First-principles data

indium(II) bromide (InBr2) (I41/a, #88); HSE06 hybrid DFT; computed bandgap energy: 2.8 eV
Y2ZnTl (Fm-3m); r2SCAN meta-GGA; calculated density: 7.45 g/cm3; ΔE vs. competing phases: 66 meV per atom; cohesive energy of the solid: 3.37 eV/atom; Fermi-level density of states: 0.75 per eV per atom
barium diazenide (BaN2) (I4/mmm, #139); r2SCAN meta-GGA; computed bandgap energy: 0.0 eV
Ra2LaBiO6 (C2/m); HSE06 hybrid DFT; computed bandgap energy: 3.7 eV
Lu3Hf4Nb3O20 (P-1); r2SCANh; computed bandgap energy: 4.9 eV
RbKF4 (P4/nbm); PBE0; volume: 18 Å³ per atom
Ti2NaKO5 (Cmme, #67); HSE06 hybrid DFT; computed minimum vertical gap between the valence and conduction bands: 4.81 eV
brownmillerite-type Cr2Ca2O5; r2SCAN+U+rVV10; site magnetic moment (max.): 2.33 μB; magnetic polarization J: 0.00 T; energy change from FM to the most stable non-FM ordering: -41 meV per magnetic atom
NbTiCSe (P-3m1, #164); DFT (PBE); volume: 14 Å³ per atom
CuK2IO6 (Fm-3m, #225); a learned potential; relative energy ΔE of the most stable other search candidate vs. this crystal (both optimised with a machine-learned potential alone): -145 meV per atom
Ir2ThC (P6222, #180); r2SCAN meta-GGA; bulk elastic modulus: 188 GPa
tetragonal lead(II) tellurite; DFT (PBE); calculated density: 6.76 g/cm3; ΔE vs. competing phases: 9 meV per atom; cohesive energy of the solid: 4.04 eV/atom [measured: PbTeO3 (plumbotellurite, α, orthorhombic): density 7.2 g/cm³]
BeZnSe2 (C222, #21); r2SCANh; magnetic moment per atom: 0.0 μB/atom
MnCuK2Cl6 (P4/m, #83); r2SCAN+rVV10; magnetic moment per atom: 0.4 μB/atom
Cu2(AsO4)Br (P21/m); r2SCAN+rVV10; volume: 14 Å³ per atom
AgAsSe2 (P21/c, #14); r2SCAN meta-GGA; calculated density: 5.93 g/cm3; ΔE vs. competing phases: 30 meV per atom; cohesive energy of the solid: 2.82 eV/atom